Crystal & System & Functional & Remark & Result \\
\hline
bond scission of adsorbed COOH that gives COH* and O* on rhodium (211) & - & harmonic transition-state theory on r²SCAN+rVV10//rev-vdW-DF2 & the same calculation in rev-vdW-DF2 missed its lab check on barriers; the slab's lower magnetic state isn't used & log10 of the forward rate constant in s⁻¹ (200 °C) -0.9; log10 of the forward rate constant in s⁻¹ (300 °C) 1.5; log10 of the forward rate constant in s⁻¹ (400 °C) 3.1; log10 of the backward rate constant in s⁻¹ (300 °C, per site at unit coverages) 0.8 \\
the reaction CH3C(CH2)CH3* → CH3C(CH)CH3* + H* on Mo/N-terminated β-Mo2N(001) & - & harmonic transition-state theory on optB88-vdW//rev-vdW-DF2 & the same calculation in rev-vdW-DF2 missed its lab check on barriers & log10 of the forward rate constant in s⁻¹ (200 °C) 7.4; log10 of the forward rate constant in s⁻¹ (300 °C) 8.3; log10 of the forward rate constant in s⁻¹ (400 °C) 9.0; log10 of the backward rate constant in s⁻¹ (300 °C, per site at unit coverages) 7.7; log10 of the reaction probability per collision from the gas (300 °C) 0.0 \\
reaction Ru(tmm)(CO)3* → Ru(CO)3* + tmm* on Ru/Si-terminated CsCl-type RuSi(110) & tmm: trimethylenemethane & harmonic transition-state theory on optB88-vdW//rev-vdW-DF2 & the same calculation in rev-vdW-DF2 missed its lab check on barriers; the saddle is mainly another motion than the bond's breaking & log10 of the forward rate constant in s⁻¹ (200 °C) -2.8; log10 of the forward rate constant in s⁻¹ (300 °C) -0.3; log10 of the forward rate constant in s⁻¹ (400 °C) 1.5; log10 of the backward rate constant in s⁻¹ (300 °C, per site at unit coverages) -16.1; log10 of the reaction probability per collision from the gas (300 °C) -12.3 \\
the reaction CH3C(C)C(CH3)CHO* + O* → CH3C(C)C(CH3)CO* + OH* on Ru(10-15) & - & harmonic transition-state theory on optB88-vdW//rev-vdW-DF2 & the same calculation in rev-vdW-DF2 missed its lab check on barriers & log10 of the forward rate constant in s⁻¹ (200 °C, per site at unit coverages) -5.9; log10 of the forward rate constant in s⁻¹ (300 °C, per site at unit coverages) -2.5; log10 of the forward rate constant in s⁻¹ (400 °C, per site at unit coverages) -0.1; log10 of the backward rate constant in s⁻¹ (300 °C, per site at unit coverages) -3.1 \\
conversion of Al(CH$_{3}$CH(CH$_{2}$)CH$_{3}$)2 and TaI$_{5}$ into Al(CH$_{3}$CH(CH$_{2}$)CH$_{3}$)2I and TaI$_{4}$ (all adsorbed) on the aluminum-terminated (110) face of Al$_{3}$Ta & - & harmonic transition-state theory on RPBE//rev-vdW-DF2 & close to its periodic image, so may depend on the cell's size; a lower minimum lies just before the saddle & log10 of the forward rate constant in s⁻¹ (200 °C, per site at unit coverages) 9.8; log10 of the forward rate constant in s⁻¹ (300 °C, per site at unit coverages) 10.1; log10 of the forward rate constant in s⁻¹ (400 °C, per site at unit coverages) 10.4 \\
dissociation of adsorbed AlI$_{3}$ into adsorbed AlI$_{2}$ and I on the Al/Ir-terminated IrAl(110) surface & - & harmonic transition-state theory on rev-vdW-DF2 & this method missed its lab check on barriers; it probably has a faster way to split & log10 of the forward rate constant in s⁻¹ (200 °C) 12.1; log10 of the forward rate constant in s⁻¹ (300 °C) 12.1; log10 of the forward rate constant in s⁻¹ (400 °C) 12.1; log10 of the backward rate constant in s⁻¹ (300 °C, per site at unit coverages) 11.7; log10 of the reaction probability per collision from the gas (300 °C) 0.0 \\
cyclo[CH$_{2}$CH$_{2}$CH$_{2}$CH$_{2}$CH$_{2}$CH$_{2}$CH$_{2}$CH$_{2}$]* + * → cyclo[CH$_{2}$CH$_{2}$CH$_{2}$CH$_{2}$CH$_{2}$CH$_{2}$CH$_{2}$CH]* + H* over Ir(111) & - & harmonic transition-state theory on rev-vdW-DF2 & this method missed its lab check on barriers & log10 of the forward rate constant in s⁻¹ (200 °C) 7.2; log10 of the forward rate constant in s⁻¹ (300 °C) 8.2; log10 of the forward rate constant in s⁻¹ (400 °C) 8.9; log10 of the backward rate constant in s⁻¹ (300 °C, per site at unit coverages) 7.4; log10 of the reaction probability per collision from the gas (300 °C) -1.3 \\
bond scission of adsorbed AlBr$_{3}$ that gives AlBr$_{2}$* and Br* on molybdenum (111) & - & harmonic transition-state theory on optB88-vdW//rev-vdW-DF2 & the same calculation in rev-vdW-DF2 missed its lab check on barriers & log10 of the forward rate constant in s⁻¹ (200 °C) 10.9; log10 of the forward rate constant in s⁻¹ (300 °C) 11.2; log10 of the forward rate constant in s⁻¹ (400 °C) 11.4; log10 of the backward rate constant in s⁻¹ (300 °C, per site at unit coverages) 7.3; log10 of the reaction probability per collision from the gas (300 °C) 0.0 \\
elementary step CH$_{3}$CH(CH$_{3}$)NC* + O* → CH$_{3}$CH(CH$_{2}$)NC* + OH* on Ni(111) & - & harmonic transition-state theory on rev-vdW-DF2 & this method missed its lab check on barriers & log10 of the forward rate constant in s⁻¹ (200 °C, per site at unit coverages) -2.8; log10 of the forward rate constant in s⁻¹ (300 °C, per site at unit coverages) -0.2; log10 of the forward rate constant in s⁻¹ (400 °C, per site at unit coverages) 1.6; log10 of the backward rate constant in s⁻¹ (300 °C, per site at unit coverages) 5.2 \\
scission of surface-bound CH$_{2}$NH into surface-bound CH$_{2}$ and NH on the Co/Si termination of CoSi(100) & - & harmonic transition-state theory on RPBE//rev-vdW-DF2 & - & log10 of the forward rate constant in s⁻¹ (200 °C) 0.1; log10 of the forward rate constant in s⁻¹ (300 °C) 2.5; log10 of the forward rate constant in s⁻¹ (400 °C) 4.1; log10 of the backward rate constant in s⁻¹ (300 °C, per site at unit coverages) 4.7; log10 of the reaction probability per collision from the gas (300 °C) -5.3 \\
step HBr* + O* → OH* + Br* on the (110) facet of W & - & harmonic transition-state theory on optB88-vdW//rev-vdW-DF2 & the same calculation in rev-vdW-DF2 missed its lab check on barriers; no saddle, as the path falls straight to the products & log10 of the forward rate constant in s⁻¹ (200 °C, per site at unit coverages) 13.0; log10 of the forward rate constant in s⁻¹ (300 °C, per site at unit coverages) 12.7; log10 of the forward rate constant in s⁻¹ (400 °C, per site at unit coverages) 12.6; log10 of the backward rate constant in s⁻¹ (300 °C, per site at unit coverages) 4.4 \\
C$_{2}$H$_{6}$(ads) → 2 CH$_{3}$(ads) on CoSi$_{2}$(111) with Si termination & - & harmonic transition-state theory on optB88-vdW//rev-vdW-DF2 & the same calculation in rev-vdW-DF2 missed its lab check on barriers; only an estimate, as no saddle converged & log10 of the forward rate constant in s⁻¹ (200 °C) -11.6; log10 of the forward rate constant in s⁻¹ (300 °C) -7.4; log10 of the forward rate constant in s⁻¹ (400 °C) -4.4; log10 of the backward rate constant in s⁻¹ (300 °C, per site at unit coverages) -8.7; log10 of the reaction probability per collision from the gas (300 °C) -19.1 \\
the reaction SiH4* → SiH3* + H* on Mo/Si-terminated tetragonal MoSi2(110) & - & harmonic transition-state theory on r²SCAN+rVV10//rev-vdW-DF2 & the same calculation in rev-vdW-DF2 missed its lab check on barriers & log10 of the forward rate constant in s⁻¹ (200 °C) 11.9; log10 of the forward rate constant in s⁻¹ (300 °C) 12.3; log10 of the forward rate constant in s⁻¹ (400 °C) 12.5; log10 of the backward rate constant in s⁻¹ (300 °C, per site at unit coverages) 13.1; log10 of the reaction probability per collision from the gas (300 °C) 0.0 \\
the reaction Al(CH3CH(CH2)CH3)(Cp)* → Al(CH3CH(CH2)CH3)* + (Cp)* on Al/Ni-terminated NiAl(110) & - & harmonic transition-state theory on r²SCAN+rVV10//rev-vdW-DF2 & the same calculation in rev-vdW-DF2 missed its lab check on barriers; the saddle is mainly another motion than the bond's breaking & log10 of the forward rate constant in s⁻¹ (200 °C) 10.9; log10 of the forward rate constant in s⁻¹ (300 °C) 11.0; log10 of the forward rate constant in s⁻¹ (400 °C) 11.1; log10 of the backward rate constant in s⁻¹ (300 °C, per site at unit coverages) 8.5 \\
the reaction CH3CH(CH3)NCCHN* → CH3C(CH3)NCCHN* + H* on Al/Co-terminated CoAl(110) & - & harmonic transition-state theory on RPBE//rev-vdW-DF2 & - & log10 of the forward rate constant in s⁻¹ (200 °C) 3.9; log10 of the forward rate constant in s⁻¹ (300 °C) 5.5; log10 of the forward rate constant in s⁻¹ (400 °C) 6.6; log10 of the backward rate constant in s⁻¹ (300 °C, per site at unit coverages) -1.0 \\
Langmuir–Hinshelwood step acac(a) + H$_{2}$O(a) → Hacac(a) + OH(a) over Co(0001) & Hacac: acetylacetone (enol), acac: acetylacetonate & harmonic transition-state theory on optB88-vdW//rev-vdW-DF2 & the same calculation in rev-vdW-DF2 missed its lab check on barriers & log10 of the forward rate constant in s⁻¹ (200 °C, per site at unit coverages) 9.8; log10 of the forward rate constant in s⁻¹ (300 °C, per site at unit coverages) 10.1; log10 of the forward rate constant in s⁻¹ (400 °C, per site at unit coverages) 10.3; log10 of the backward rate constant in s⁻¹ (300 °C, per site at unit coverages) 11.5 \\
decomposition of adsorbed Al(N(CH$_{3}$)$_{2}$)2Cl to adsorbed Al(N(CH$_{3}$)$_{2}$)Cl and adsorbed N(CH$_{3}$)$_{2}$ on the Al-terminated (110) surface of γ-TiAl & - & harmonic transition-state theory on rev-vdW-DF2 & this method missed its lab check on barriers & log10 of the forward rate constant in s⁻¹ (200 °C) 4.8; log10 of the forward rate constant in s⁻¹ (300 °C) 6.3; log10 of the forward rate constant in s⁻¹ (400 °C) 7.4; log10 of the backward rate constant in s⁻¹ (300 °C, per site at unit coverages) 6.4; log10 of the reaction probability per collision from the gas (300 °C) 0.0 \\
surface reaction NbF$_{5}$* + SiCl$_{3}$* ⟶ NbF$_{4}$* + SiCl$_{3}$F* on the Si-terminated NbSi$_{2}$(10$\bar{1}$2) slab & - & harmonic transition-state theory on rev-vdW-DF2 & this method missed its lab check on barriers; further bonds break past the saddle & log10 of the forward rate constant in s⁻¹ (200 °C, per site at unit coverages) 6.7; log10 of the forward rate constant in s⁻¹ (300 °C, per site at unit coverages) 7.8; log10 of the forward rate constant in s⁻¹ (400 °C, per site at unit coverages) 8.6; log10 of the backward rate constant in s⁻¹ (300 °C, per site at unit coverages) 5.5 \\
the reaction CHCHCHO* → CHCHCH* + O* on Cu(111) & - & harmonic transition-state theory on optB88-vdW//rev-vdW-DF2 & the same calculation in rev-vdW-DF2 missed its lab check on barriers & log10 of the forward rate constant in s⁻¹ (200 °C) -3.7; log10 of the forward rate constant in s⁻¹ (300 °C) -0.9; log10 of the forward rate constant in s⁻¹ (400 °C) 1.1; log10 of the backward rate constant in s⁻¹ (300 °C, per site at unit coverages) 5.8 \\
C$_{2}$H$_{2}$ dissociation (C$_{2}$H$_{2}$* → 2 CH*) on the Si termination of IrSi(011) (b < a < c setting) & - & harmonic transition-state theory on r²SCAN+rVV10//rev-vdW-DF2 & the same calculation in rev-vdW-DF2 missed its lab check on barriers; a much lower path may exist & log10 of the forward rate constant in s⁻¹ (200 °C) -11.4; log10 of the forward rate constant in s⁻¹ (300 °C) -7.0; log10 of the forward rate constant in s⁻¹ (400 °C) -4.0; log10 of the backward rate constant in s⁻¹ (300 °C, per site at unit coverages) 5.7; log10 of the reaction probability per collision from the gas (300 °C) -2.3 \\
the reaction CH3F* → CH3* + F* on Al-terminated θ-CuAl2(001) & - & harmonic transition-state theory on optB88-vdW//rev-vdW-DF2 & the same calculation in rev-vdW-DF2 missed its lab check on barriers; a structure isn't fully relaxed & log10 of the forward rate constant in s⁻¹ (200 °C) 10.0; log10 of the forward rate constant in s⁻¹ (300 °C) 10.5; log10 of the forward rate constant in s⁻¹ (400 °C) 10.8; log10 of the backward rate constant in s⁻¹ (300 °C, per site at unit coverages) -12.2; log10 of the reaction probability per collision from the gas (300 °C) -1.7 \\
the reaction ZrCl* + H* → Zr* + HCl* on Si-terminated ZrSi2(021) (axes c < a < b) & - & harmonic transition-state theory on rev-vdW-DF2 & this method missed its lab check on barriers; probably too high; no saddle, and the path may rise further & log10 of the forward rate constant in s⁻¹ (200 °C, per site at unit coverages) -15.0; log10 of the forward rate constant in s⁻¹ (300 °C, per site at unit coverages) -10.0; log10 of the forward rate constant in s⁻¹ (400 °C, per site at unit coverages) -6.4 \\
scission of surface-bound Ti(CH$_{3}$)(NH$_{2}$)Cl$_{3}$ into surface-bound Ti(NH$_{2}$)Cl$_{3}$ and CH$_{3}$ on the N/Ti termination of TiN(100) & - & harmonic transition-state theory on RPBE//rev-vdW-DF2 & - & log10 of the forward rate constant in s⁻¹ (200 °C) -0.1; log10 of the forward rate constant in s⁻¹ (300 °C) 2.0; log10 of the forward rate constant in s⁻¹ (400 °C) 3.5; log10 of the backward rate constant in s⁻¹ (300 °C, per site at unit coverages) -2.0 \\
surface reaction SiCl_ads → Cl_ads + Si_ads on the Si termination of PtSi(011) (unit cell with b < a < c) & - & harmonic transition-state theory on r²SCAN+rVV10//rev-vdW-DF2 & the same calculation in rev-vdW-DF2 missed its lab check on barriers & log10 of the forward rate constant in s⁻¹ (200 °C) 8.0; log10 of the forward rate constant in s⁻¹ (300 °C) 8.8; log10 of the forward rate constant in s⁻¹ (400 °C) 9.3; log10 of the backward rate constant in s⁻¹ (300 °C, per site at unit coverages) 4.4 \\